DFT results

Sr2Pd4AsP3 [No. 115] by r2SCAN => volume 18.6 Å³ per atom
La4Sn2Bi [No. 122] by r2SCAN => net spin moment (with spin-orbit coupling) 0.70 μB per formula unit
La3MgO [No. 65] by r2SCAN+rVV10 => mean Bader charge (La) 0.71 e, mean Bader charge (Mg) -0.67 e, mean Bader charge (O) -1.46 e
RbKCo2Cl8 [No. 2] by r2SCAN+U+rVV10 => distance to the next valence band of its spin 0.03 eV
Er2Ni3Si5 [Ibam] by r2SCAN => unscreened plasma energy of free electrons 3.39 eV, least unscreened plasma energy over polarisations 2.74 eV, lowest plasmon 18.35 eV, sunlight absorbed by an opaque piece 45 %, daylight through a 10 nm film 25 %, width of hyperbolic range 0.00 eV
Ta3Rh4Pd [No. 51] by r2SCAN => field gradient Vzz (Pd) -5.64 ×10²¹ V/m², field gradient's asymmetry (Pd) 0.16, quadrupole coupling size (Pd) 90.0 MHz, highest NQR line (Pd) 26.9 MHz
BiZnO2F [No. 99] by r2SCAN => bulk modulus 70 GPa
CsInMo2O8 [P-3m1] by r2SCAN => distance to the next valence band 0.00 eV